At the transition-state theory on rev-vdW-DF2//r2SCAN+rVV10 level, the reaction [C4H7O]* + Hf(MeCp)2Me(OMe) → Me* + [C4H7O]Hf(MeCp)2(OMe)* (Hf(MeCp)2Me(OMe) = methoxo(methyl)bis(methylcyclopentadienyl)hafnium) at a full inhibitor layer of butanal (bound by butanal → C4H7O* + ½ H2; 4.0 per nm²) on clean W(110) (1.48 nm² supercell, gas pressure 10 Pa) (remark: not checked against measurements; a product has no bond to the surface, and might desorb; from a constrained structure, not a true saddle; with estimated vibrations) shows a log10 of the net rate per site in s⁻¹, ignoring competing reactions (150 °C) of -28.5, a log10 of the net rate per site in s⁻¹, ignoring competing reactions (250 °C) of -24.1 and a log10 of the net rate per site in s⁻¹, ignoring competing reactions (350 °C) of -21.0. According to DFT (r2SCAN), interstitial H (charge 0; as H on metal; nearest metals Zn at 1.7 Å, Zn at 1.7 Å, Ga at 3.0 Å, Zn at 3.3 Å and In at 3.4 Å) in amorphous InGaZnO4 of low density (5.53 g/cm³) (remark: not checked against measurements; a learned potential made the glass; the structure isn't a minimum in HSE06; this form is never the stable one in HSE06) has a standard deviation of the whole ESR pattern from In, Ga and H hyperfine splittings of 11.5 mT, a standard deviation of the whole ESR pattern from In, Ga and H hyperfine splittings (without the nucleus that adds most) of 4.4 mT and a participation ratio of the spin (as a share of a cell of about 170 atoms) of 0.058. At the rev-vdW-DF2//r2SCAN+rVV10 level, the reaction [C5H7O2]* + MoF6 → F* + [C5H7O2]MoF5* at a full inhibitor layer of acetylacetone (enol) (bound by Hacac → C5H7O2* + H*; 0.7 per nm²) on amorphous SiO2 with 4.1 OH per nm² (1.45 nm² cell) (remark: not checked against measurements; an unconfirmed saddle; one patch of a glass that a learned potential made; the slab has a lower form) shows a transition-state energy (relative to the separated reactants) of 0.40 eV and an activation barrier (from the adsorbed state) of 1.00 eV. According to transition-state theory on HSE06-D3(BJ)//r2SCAN+rVV10, the reaction C4H11O3Si* + H* → C4H10 + H2O3Si* at a full inhibitor layer of butyltrihydroxysilane (bound by Si(nBu)(OH)3 + OH* → SiC4H11O3* + H2O; 3.6 per nm²) on amorphous Al2O3 with 7.2 OH per nm² (1.11 nm² cell) (remark: r2SCAN+rVV10 missed its lab check on layers' densities and losses; a higher saddle may lie on the way; one patch of a glass that a learned potential made; the slab has a lower form) has a log10 of the net rate per site in s⁻¹, ignoring competing reactions (150 °C) of -11.3, a log10 of the net rate per site in s⁻¹, ignoring competing reactions (250 °C) of -6.7, a log10 of the net rate per site in s⁻¹, ignoring competing reactions (350 °C) of -3.6 and a log10 of the net rate per site in s⁻¹, ignoring competing reactions (450 °C) of -1.3. According to RPBE, H diffusion in bulk hcp Ru (remark: the same calculation in r2SCAN missed its lab check) has an activation energy including any defect formation of 0.49 eV. At the RPBE//rev-vdW-DF2 level, the I-transfer step from adsorbed CH2CH2I to the Ni(111) surface, CH2CH2I* → C2H4* + I* (remark: not checked against measurements) shows a reaction energy (each species adsorbed separately) of -1.78 eV. At the r2SCAN+rVV10 level, tetrakis(ethylmethylamido)hafnium adsorbed on a full inhibitor layer of acetic acid (bound by AcOH + NH2* → C2H3O2* + NH3; 4.3 per nm²) on non-crystalline Si3N4 with 4.3 surface NH2 and 4.3 surface NH per square nanometer (cell footprint 1.16 nm²) (remark: not checked against measurements; crowded by its periodic images; one patch of a glass that a learned potential made; the slab has a lower form) shows a molecular adsorption energy (negative if bound) of -0.99 eV. At the transition-state theory on r2SCAN+rVV10 (no better than guessing on published processes) level, the initial uptake of bis(cyclopentadienyl)ruthenium after the inhibitor bis(dimethylamino)dimethylsilane (100 Pa; a layer with a one-molecule gap in each cell wherever it stays) on clean TiN(100) slab versus an a-Si3N4 slab with mixed termination (4.3 NH2 + 4.3 NH per nm²) (p_precursor = 10 Pa) (remark: this method missed its lab check on sticking probabilities; first steps on ideal surfaces, not a film's selectivity; one patch of a glass that a learned potential made; the slab has a lower form; this approach missed its lab check on selectivity; uptake on TiN(100) is rough) shows a log10 of the uptake rate on TiN(100) over that on Si3N4 (150 °C) of 20.6 and a log10 of the uptake rate on TiN(100) over that on Si3N4 (250 °C) of 16.9. According to transition-state theory on ωB97M-V//r2SCAN+rVV10, ethanol adsorbed on H-terminated Si(100)-(2×1), one H per surface dimer atom (1.18 nm² supercell, gas pressure 10 Pa) (remark: not checked against measurements) has a log10 of the equilibrium fractional coverage by the intact molecule, ignoring reactions (250 °C) of -8.2. At the r2SCAN on HSE06 geometries level, an O-site vacancy neighboring a Zr-site vacancy in baddeleyite (ZrO2) (charge -1, spin 1/2, on the O site with 3 Zr at a mean 2.09 Å, about C1 symmetry, nucleus: Zr with 7 O at 2.06 to 2.26 Å, 2.22 Å from the atom with the most spin) (remark: this charge is never the stable one; the isotropic part lacks core polarization; in a test radical the isotropic part was over 25% off the all-electron value) shows an axial ⁹¹Zr hyperfine coupling b (A∥ = a + 2b) of 0.28 MHz. At the HSE06 on r2SCAN geometries level, β-Ga2O3 (C2/m) with W on 4.17% of the Ga sites (1.6×10²¹ cm⁻³) (periodic array of neutral dopants, site beside 6 O, at the undoped r2SCAN lattice, site symmetry m, no spin-orbit coupling) (remark: not checked against measurements; other states lie between the host-like edges) shows a calculated gap between the doped cell's filled and empty bands (at the sampled k-points) of 0.401 eV. At the HSE06 + Boltzmann transport with a constant mean free path level, BaIr2P2 (No. 139) (r2SCAN-optimized geometry) (remark: not checked against measurements) shows a transverse orbital magnetoresistance Δρ/ρ (averaged over three axes, with field times mean free path at 100 T nm) of 0.55 %, a transverse orbital magnetoresistance Δρ/ρ (averaged over three axes, with field times mean free path at 1000 T nm) of 23 %, a longitudinal orbital magnetoresistance Δρ/ρ (averaged over three axes, with field times mean free path at 100 T nm) of 0.26 % and a longitudinal orbital magnetoresistance Δρ/ρ (averaged over three axes, with field times mean free path at 1000 T nm) of 11 %. According to B2GP-PLYP-D3(BJ)//ωB97X-D3(BJ), S⁺ fragment ion production via e⁻ + SeS2 → SeS + S⁺ + 2e⁻ in the gas phase (remark: not checked against measurements) has a thermochemical threshold energy at 0 K of 12.33 eV. At the r2SCAN + transition-state theory level, O vacancy in amorphous In–Ga–Zn–O with a cation ratio In:Ga:Zn of 1:1:4 (sample #1, 156 atoms) (remark: a learned potential made the glass; not checked against measurements) shows an activation energy of the defect's diffusivity (charge +2, 100 to 400 °C) of 1.53 eV and a log10 of the diffusivity's Arrhenius prefactor in cm²/s (charge +2, 100 to 400 °C) of -1.7. At the r2SCAN+rVV10//rev-vdW-DF2 level, CH2C(CH2)NH2 adsorbed on Al-terminated θ-CuAl2(001) (remark: the same calculation in rev-vdW-DF2 missed its lab check) shows a formation energy (against CH4(g), NH3(g) and H2(g)) of 2.50 eV. At the PBE0-D3(BJ) on r2SCAN+rVV10 geometries level, the reaction Si-Si + HF → Si-F + H-Si of one molecule with one Si-Si bond in hydrogenated amorphous silicon carbide (SiC:H) with 42% H (modelled as Si40C44H60) (at one 2.4 Å bond picked as typical, with the attacked Si bonded to 1 H, 1 C and 2 Si, and the leaving Si to 3 C and 1 Si at angles of 89°, 111° and 119° to the bond) (remark: barely checked against measurements; the glass is a bond-switching model; other bonds change too; probably about 0.2 eV too low, to judge by coupled cluster on molecules; the highest of 2 saddles) shows a transition-state energy (relative to the free gas and the empty glass) of 1.74 eV and an activation barrier (from the molecule's lowest state beside the bond) of 2.12 eV.